First-principles data

With PBE+D3, we obtain for a (111)-oriented slab of Li-Al compound LiAl3 (about 12 Å thick, with In for the outermost Al) a density of states within about 0.2 eV of the Fermi level of 0.384 states/eV per atom.